r²SCAN run on AlRu (space group Pm-3m), vacant Al site at the (110) slip plane in the maximum-energy configuration along the [001] slip path (remark: not checked against measurements; a lower, probably false magnetic state was set aside; the reference site may not be converged; this method probably overstates the magnetism; the straight path's top, though a path that relaxes sideways is lower) finished: E_seg at the site nearest the fault plane, negative for binding = -0.675 eV